| formula | space group | functional | theoretical density [g cm⁻³] | mean nearest-neighbour distance [angstrom] |
|---|---|---|---|---|
| Pb2SSe | R-3m | DFT (PBE) | 7.646 | 3.037 |